Zr2CN in C2/m, -2.4% uniaxial strain along [010] by DFT-LDA → lattice constant a 12.26 Å, lattice constant b 3.130 Å, lattice constant c 7.812 Å, density 7.256 g/cm³, mean distance to the nearest neighbour 2.254 Å, shortest distance from C to its first shell of neighbours 2.242 Å
MgCd2Zn3O6 in C222 by DFT (PBE) → lattice constant a 4.800 Å, lattice constant b 14.34 Å, lattice constant c 4.796 Å, density 5.444 g/cm³, mean distance to the nearest neighbour 2.041 Å, shortest distance from Mg to its first shell of neighbours 1.995 Å
ordered In0.5Ga0.5As0.875Sb0.125 in Amm2, -1.6% uniaxial strain along [100] by DFT (PBEsol) → lattice constant a 4.130 Å, lattice constant b 8.383 Å, lattice constant c 23.96 Å, density 5.543 g/cm³, mean distance to the nearest neighbour 2.521 Å, shortest distance from Ga to its first shell of neighbours 2.476 Å
Ta3VC4 in P21/m, +2% biaxial strain in the (001) plane by DFT (PBEsol) → lattice constant a 5.466 Å, lattice constant b 3.160 Å, lattice constant c 10.12 Å, density 12.39 g/cm³, mean distance to the nearest neighbour 2.173 Å, shortest distance from C to its first shell of neighbours 2.097 Å